Computed values

amorphous Si3N4 with 4.3×10¹⁴ cm⁻² NH2 and 4.3×10¹⁴ cm⁻² NH, reaction [C8H17O3P]H* + MoCl5 → [C8H17O3P]MoCl4* + HCl at a full inhibitor layer of octylphosphonic acid (bound by OctPO3H2 + NH2* → PC8H18O3* + NH3; 4.3 per nm²), less one molecule per cell,, 1.16 nm² of surface per supercell by optB88-vdW//r2SCAN+rVV10 (remark: not checked against measurements; a chelated product may be lower; its edge-sharing tetrahedra may be unusually reactive; one patch of a glass that a learned potential made; the reference layer relaxed to a lower form; the separated products may be too high; the slab has a lower form) -> overall energy change of reaction from isolated reactants to isolated products 0.54 eV
initially bare amorphous InGaZnO4, after adsorbing 15.5 H per nm², 1.16 nm² cell by HSE06//r2SCAN+rVV10 (remark: a rebuilt layer, which a real surface needn't reach; electrons probably enter the slab's conduction band, so it's sensitive to the cell and method; one patch of a glass that a learned potential made) -> highest occupied state of the slab's upper half relative to the vacuum level -4.55 eV, conduction band minimum of the slab's upper half relative to vacuum -3.94 eV
gas-phase formation of CH3B(CH3)SiH3 and CH4 from B(CH3)3 and SiH4 by silylation by CCSD(T)//ωB97X-D3(BJ) (remark: not checked against measurements) -> enthalpy barrier at 298 K with respect to the free reactants on the singlet potential energy surface 128.5 kJ mol⁻¹
freestanding ZrO2 membrane with (210) faces and 8 cation layers, derived from the antipolar orthorhombic Pbca polymorph, indexed with a = 10.1 Å, b = 5.3 Å, c = 5.1 Å, no adsorbates by r2SCAN+rVV10 (remark: not checked against measurements; the k-mesh can miss a band edge) -> mean electron affinity χ of the two faces, referenced to the bulk conduction band minimum 1.90 eV
gas-phase dissociative ionization e⁻ + MnCpF → MnF⁺ + Cp + 2 e⁻ by ωB97M-V//ωB97X-D3(BJ) (remark: not checked against measurements) -> thermochemical threshold E_th(0 K) 11.27 eV
cubic diamond (C), Cu(C) defect, charge -2, spin 1/2, about Cs symmetry, nucleus: C with 3 C at 1.48 to 1.50 Å and 1 Cu at 1.78 Å, 1.78 Å from the atom with the most spin, mean of 2 alike by hybrid DFT (HSE06) -> A(¹³C) principal value (smallest in magnitude) -0.11 MHz, ¹³C hyperfine tensor eigenvalue with the second-largest absolute value -1.30 MHz, A(¹³C) principal value (largest in magnitude) 21.3 MHz, core polarisation term of the ¹³C isotropic HFCC -7.62 MHz
AlN(10-10) slab with a single H adsorbed on every top-layer N and a single NH2 on every top-layer Al, band of the umbrella of CH3 bonded to N (mixed with the antisymmetric deformation of CH3 bonded to N; 6 modes per cell) at the reacting site after the step N-H* + Hf(NMe2)4 → N-Hf(NMe2)3* + HNMe2, computational cell 0.9 nm² in area by DFT (PBEsol) (remark: the product may have lower forms) -> intensity-weighted centroid of the harmonic frequencies 1367 cm-1
second TS in the aqueous Si-Ge bond-breaking reaction between HF and the Si(OH)3-GeH3 cluster model of SiGe, 3 further explicit waters, etchant at 1 mol/L, associative path; at this point: Si-Ge breaks by ωB97M-V/SMD//B3LYP-D4 -> Wiberg bond order between the central Si and the leaving Ge 0.24, central Si atomic charge (IAO) 1.92 e, IAO partial charge of the leaving germanium atom -0.35 e